Simulation summary

Task: estimate the r²SCAN+rVV10 result for ZrF (R-3m).
Answer: electrons per atom (filled shells, Zr 4d) 2.7, band centre from the Fermi level (filled shells, Zr 4d) -2.44 eV, electrons per atom (filled shells, F 2p) 5.6 and band centre from the Fermi level (filled shells, F 2p) -8.43 eV

Q: What does r²SCAN+rVV10 give for C4H8N2O6U (C2/c)?
A: The electrons per atom (filled shells, N 2p) is 3.3, the band centre from the valence band top (filled shells, N 2p) is -6.46 eV, the electrons per atom (filled shells, H 1s) is 0.6, the band centre from the valence band top (filled shells, H 1s) is -5.54 eV, the electrons per atom (filled shells, U 6d) is 1.7 and the band centre from the valence band top (filled shells, U 6d) is -4.11 eV.

Task: estimate the r2SCAN result for Zn2Rh4MnZr (P4/mmm).
Answer: electrons per atom (filled shells, Zr 4d) 3.0, band centre from the Fermi level (filled shells, Zr 4d) -2.99 eV, electrons per atom (filled shells, Mn 3d) 5.5, band centre from the Fermi level (filled shells, Mn 3d) -2.79 eV, electrons per atom (filled shells, Rh 4d) 8.5 and band centre from the Fermi level (filled shells, Rh 4d) -2.45 eV

Q: What does r2SCAN give for AlZn3Zr12 (P4/mmm)?
A: The electrons per atom (filled shells, Zr 4d) is 3.2, the band centre from the Fermi level (filled shells, Zr 4d) is -1.38 eV, the electrons per atom (filled shells, Zn 3d) is 9.9, the band centre from the Fermi level (filled shells, Zn 3d) is -6.76 eV, the electrons per atom (filled shells, Al 3p) is 2.5 and the band centre from the Fermi level (filled shells, Al 3p) is -2.17 eV.

Q: What does r2SCAN give for CrLa2B10 (Pbam)?
A: The electrons per atom (filled shells, B 2p) is 2.4 and the band centre from the Fermi level (filled shells, B 2p) is -4.69 eV.

Q: What does r2SCAN give for Ag5PtCa6 (Cmmm)?
A: The electrons per atom (filled shells, Pt 5d) is 9.5, the band centre from the Fermi level (filled shells, Pt 5d) is -2.89 eV, the electrons per atom (filled shells, Ag 4d) is 9.9 and the band centre from the Fermi level (filled shells, Ag 4d) is -5.12 eV.

Task: estimate the r2SCAN result for WTl6O12 (R-3).
Answer: electrons per atom (filled shells, O 2p) 4.9 and band centre from the valence band top (filled shells, O 2p) -2.09 eV

Task: estimate the r2SCAN result for Pb2P3O10 (Cm).
Answer: electrons per atom (filled shells, O 2p) 5.0 and band centre from the Fermi level (filled shells, O 2p) -3.12 eV

Task: estimate the r2SCAN result for Zr2Zn2Sn (Cmmm).
Answer: electrons per atom (filled shells, Zr 4d) 3.5, band centre from the Fermi level (filled shells, Zr 4d) -2.07 eV, electrons per atom (filled shells, Zn 3d) 9.9, band centre from the Fermi level (filled shells, Zn 3d) -7.69 eV, electrons per atom (filled shells, Sn 5s) 1.4 and band centre from the Fermi level (filled shells, Sn 5s) -8.39 eV

Task: estimate the r²SCAN+U result for IrNi2CuO6 (P1).
Answer: electrons per atom (filled shells, Cu 3d) 9.2, band centre from the valence band top (filled shells, Cu 3d) -3.71 eV, electrons per atom (filled shells, Ni 3d) 8.2, band centre from the valence band top (filled shells, Ni 3d) -3.13 eV, electrons per atom (filled shells, Ir 5d) 6.2 and band centre from the valence band top (filled shells, Ir 5d) -4.77 eV

Task: estimate the r2SCAN result for AlRh2TiLa (I-4m2).
Answer: electrons per atom (filled shells, La 5d) 2.1, band centre from the Fermi level (filled shells, La 5d) -2.45 eV, electrons per atom (filled shells, La 4f) 0.2, band centre from the Fermi level (filled shells, La 4f) -2.07 eV, electrons per atom (filled shells, Ti 3d) 2.7 and band centre from the Fermi level (filled shells, Ti 3d) -2.25 eV

Task: estimate the r2SCAN result for Co3La4 (R-3m).
Answer: electrons per atom (filled shells, La 5d) 2.4, band centre from the Fermi level (filled shells, La 5d) -1.69 eV, electrons per atom (filled shells, La 4f) 0.2, band centre from the Fermi level (filled shells, La 4f) -1.18 eV, electrons per atom (filled shells, Co 3d) 7.8 and band centre from the Fermi level (filled shells, Co 3d) -1.74 eV

Q: What does r²SCAN+rVV10 give for Pd2S3 (Pmmn)?
A: The electrons per atom (filled shells, Pd 4d) is 8.9, the band centre from the valence band top (filled shells, Pd 4d) is -3.48 eV, the electrons per atom (filled shells, S 3p) is 4.3 and the band centre from the valence band top (filled shells, S 3p) is -4.44 eV.

Q: What does r2SCAN give for MoWVTa (F-43m)?
A: The electrons per atom (filled shells, Ta 5d) is 4.1, the band centre from the Fermi level (filled shells, Ta 5d) is -2.06 eV, the electrons per atom (filled shells, V 3d) is 3.9, the band centre from the Fermi level (filled shells, V 3d) is -1.35 eV, the electrons per atom (filled shells, W 5d) is 5.0 and the band centre from the Fermi level (filled shells, W 5d) is -2.32 eV.

Task: estimate the r2SCAN result for Ni3Mg9Ca (C2/m).
Answer: electrons per atom (filled shells, Ni 3d) 9.1 and band centre from the Fermi level (filled shells, Ni 3d) -1.43 eV

Task: estimate the r2SCAN result for Ra2OsO6H (Cm).
Answer: electrons per atom (filled shells, Os 5d) 4.9, band centre from the valence band top (filled shells, Os 5d) -6.32 eV, electrons per atom (filled shells, O 2p) 5.0, band centre from the valence band top (filled shells, O 2p) -3.62 eV, electrons per atom (filled shells, H 1s) 0.3 and band centre from the valence band top (filled shells, H 1s) -6.95 eV

Q: What does r²SCAN+rVV10 give for Sr2MgAs2 (Cmc21)?
A: The electrons per atom (filled shells, As 4s) is 1.8, the band centre from the valence band top (filled shells, As 4s) is -9.52 eV, the electrons per atom (filled shells, As 4p) is 5.0 and the band centre from the valence band top (filled shells, As 4p) is -1.37 eV.

Q: What does r2SCAN give for InPt4Ba2Sb3 (P-4m2)?
A: The electrons per atom (filled shells, In 5p) is 2.2, the electrons per atom (filled shells, Sb 5s) is 1.7, the band centre from the Fermi level (filled shells, Sb 5s) is -9.91 eV, the electrons per atom (filled shells, Sb 5p) is 3.6 and the band centre from the Fermi level (filled shells, Sb 5p) is -3.71 eV.

Q: What does r2SCAN give for AlNiCo3Ge3 (R3)?
A: The electrons per atom (filled shells, Co 3d) is 8.1, the band centre from the Fermi level (filled shells, Co 3d) is -1.73 eV, the electrons per atom (filled shells, Ni 3d) is 8.9, the band centre from the Fermi level (filled shells, Ni 3d) is -2.37 eV, the electrons per atom (filled shells, Al 3p) is 2.2 and the band centre from the Fermi level (filled shells, Al 3p) is -4.80 eV.

Task: estimate the r2SCAN result for Al3AuMg2 (P6_3/mmc).
Answer: electrons per atom (filled shells, Au 5d) 9.6, band centre from the Fermi level (filled shells, Au 5d) -6.26 eV, electrons per atom (filled shells, Al 3p) 2.8 and band centre from the Fermi level (filled shells, Al 3p) -4.04 eV

Q: What does r²SCAN+rVV10 give for C18H18Br2N2O2 (P-1)?
A: The electrons per atom (filled shells, C 2p) is 2.7, the band centre from the valence band top (filled shells, C 2p) is -4.94 eV, the electrons per atom (filled shells, H 1s) is 0.7, the band centre from the valence band top (filled shells, H 1s) is -5.69 eV, the electrons per atom (filled shells, O 2p) is 4.7 and the band centre from the valence band top (filled shells, O 2p) is -3.24 eV.

Q: What does r2SCAN give for magnetoplumbite-type lead hexaaluminate?
A: The electrons per atom (filled shells, O 2p) is 5.2 and the band centre from the valence band top (filled shells, O 2p) is -3.25 eV.

Task: estimate the r2SCAN result for BiIn2TeO8 (Cmmm).
Answer: electrons per atom (filled shells, O 2p) 4.9 and band centre from the Fermi level (filled shells, O 2p) -3.51 eV

Q: What does r2SCAN give for InNiZr (Pmma)?
A: The electrons per atom (filled shells, Zr 4d) is 3.1, the band centre from the Fermi level (filled shells, Zr 4d) is -2.28 eV, the electrons per atom (filled shells, Ni 3d) is 8.8, the band centre from the Fermi level (filled shells, Ni 3d) is -2.21 eV, the electrons per atom (filled shells, In 5s) is 1.1 and the band centre from the Fermi level (filled shells, In 5s) is -6.31 eV.